Simulation summary

M'-YTaO₄ (P2/c, No. 13), Ta on the Y site (Ta_Y) / r2SCAN with HSE06 band edges / spectral width of the emission at T = 300 K (h⁺ capture, initial q = +1): 0.62 eV
tin sulfide SnS₂ (R3̄m, No. 166), Sb-on-Sn substitution (Sb_Sn), site 3a at 0 0 0 / r2SCAN+rVV10 with HSE06 band edges / spectral width of the emission at T = 300 K (h⁺ capture, initial q = 0): 0.34 eV
cesium thulium sulfide CsTmS₂ (R3̄m, No. 166), S-site vacancy (V_S) / r2SCAN+rVV10 with HSE06 band edges (remark: further charges may be stable) / spectral width of the emission at T = 300 K (h⁺ capture, initial q = +1): 0.46 eV
orthorhombic perovskite BaTiO₃, C-on-O substitution (C_O), site 4e at 0.5 0.24 0.27 / r2SCAN with HSE06 band edges (remark: By its imaginary polar vibration the perfect crystal would distort at 0 K, and these numbers are for the undistorted form) / spectral width of the emission at T = 300 K (h⁺ capture, initial q = -2): 0.58 eV
strontium indium selenide SrIn₂Se₄ (Fddd, No. 70), Se on the In site (Se_In), site 32h at 0.09 0.0 0.95 / r2SCAN+rVV10 with HSE06 band edges (remark: further charges may be stable) / PL band width W(300 K) for electron capture by the 0 state: 0.50 eV
Zn₂Si₂AsP₃ (C2, No. 5), As-site vacancy (V_As) / r2SCAN with HSE06 band edges / PL band width W(300 K) for electron capture by the +1 state: 0.26 eV
tetragonal PbTiO3 (P4mm), Ti on Pb's site / HSE06 hybrid DFT (remark: further charges may be stable) / PL band width W(300 K) for electron capture by the +2 state: 0.66 eV
bixbyite Sc₂O₃, N-on-O substitution (N_O) / HSE06 hybrid DFT (remark: further charges may be stable) / PL band width W(300 K) for electron capture by the 0 state: 0.68 eV
rubidium gallium chromium oxide RbGaCr₂O₈ (C2/m, No. 12), Rb-site vacancy (V_Rb) / r2SCAN with HSE06 band edges / PL band width W(300 K) for electron capture by the 0 state: 0.62 eV
AgGaP2Se6 (P-31c), As on Se's site / r2SCAN+rVV10 with HSE06 band edges / spectral width of the emission at T = 300 K (h⁺ capture, initial q = -1): 0.26 eV
SrGeO₃ (P1̄, No. 2), F-on-O substitution (F_O), site 2i at 0.04 0.41 0.4 / r2SCAN with HSE06 band edges / spectral width of the emission at T = 300 K (h⁺ capture, initial q = -1): 0.77 eV
Sc(TeO₃)F (Pnna, No. 52), Cl-on-O substitution (Cl_O), site 8e at 0.05 0.16 0.35 / r2SCAN with HSE06 band edges / spectral width of the emission at T = 300 K (h⁺ capture, initial q = 0): 0.74 eV
Cu₂SiS₃ (Cmc2₁, No. 36), interstitial Si (Siᵢ) / HSE06 hybrid DFT / PL band width W(300 K) for electron capture by the 0 state: 0.37 eV
rubidium yttrium scandium telluride Rb₂YScTe₄ (P2/m, No. 10), Zr-on-Sc substitution (Zr_Sc) / r2SCAN+rVV10 with HSE06 band edges / spectral width of the emission at T = 300 K (h⁺ capture, initial q = 0): 0.27 eV
orthorhombic CaZrO3 (Pnma), N on O's site, site 8d at 0.2 0.56 0.7 / HSE06 hybrid DFT / PL band width W(300 K) for electron capture by the 0 state: 0.70 eV
gallium aluminum oxide Ga₃AlO₆ (R3̄, No. 148), N-on-O substitution (N_O), site 18f at 0.0 0.3 0.38 / HSE06 hybrid DFT (remark: further charges may be stable) / PL band width W(300 K) for electron capture by the 0 state: 0.78 eV